Computed values

| Formula | Case | Method | Bader charge on Hf in the ground state [e] | q_Bader(Hf) with the core hole (hole charge included) [e] |
|---|---|---|---|---|
| hydroxylated m-HfO2(-111) with terminal and bridging OH coverages of 2.3 and 2.3 nm⁻² | surface Hf atom (bonded to 6 O, and to C of the adsorbate; 1.9 Å below the adsorbate-free surface's top heavy atom) beside intact adsorbed GaEt3, adsorbate coverage of 0.76 per nm² | r2SCAN on r2SCAN+rVV10 geometries | 2.63 | 2.75 |